First-principles data

Task: estimate the ωB97M-V//PBE0-D3(BJ) result for the gas-phase reaction Al(CH3)ClF → AlCl + CH3F (remark: not checked against measurements).
Answer: enthalpy of reaction at 298 K 331.6 kJ mol⁻¹

Q: What does r2SCAN give for missing O atom with 2 H atoms added, near the boundary of amorphous HfO2 on amorphous InGa3Zn2O8 (a-InGa3Zn2O8 side of interface 1, d = 1.4 Å) (remark: one site in one model; includes a wider rearrangement of the stack; a lower structure may be missing; the passivant doesn't stay bonded at the defect; not checked against measurements)?
A: The ΔE_pass relative to H2 molecules, EF at mid-gap of a-InGa3Zn2O8 (negative = exothermic) is -4.14 eV.